First-principles data

formula, space group, method, ΔH_mix relative to SrLiTeF (P4/nmm) and SrAgTeF (P4/nmm) [meV per atom]
tetragonal Sr2LiAgTe2F2, "P-4m2, no. 115", PBEsol, -9.087